Calculations on I-precovered Ru(0001) (5.9 I per nm²) with adsorbed RuF (slab cell with a surface area of 1.02 nm²) with RPBE//rev-vdW-DF2 (remark: the same calculation in rev-vdW-DF2 missed its lab check on clean surfaces) yield a formation energy relative to Ru(s), HF(g) and H2(g) of 1.36 eV and an adsorption energy relative to that on the clean surface (positive = destabilized) of 1.10 eV.

Calculations on SiHOH* on Mo(110) with optB88-vdW//rev-vdW-DF2 (remark: the same calculation in rev-vdW-DF2 missed its lab check) yield a formation energy E_f with respect to gaseous H2O, SiH4 and H2 of -2.51 eV.

Calculations on N on O's site in amorphous InGaZnO4 of low density (4.75 g/cm³) (at an O site originally bonded to Ga at 1.86 Å, Ga at 1.89 Å, In at 2.23 Å, Fermi level at the conduction band minimum, against ½N2 and ½O2) with r2SCAN (remark: a learned potential made the glass; not checked against measurements, and a related check on crystals missed; one site in one model) yield an energy of formation for charge state -1 of 3.66 eV.

With rev-vdW-DF2, we obtain for CH2CCH* on Rh(211) (remark: this method missed its lab check) an E_form using CH4 gas and H2 gas as references of 2.27 eV.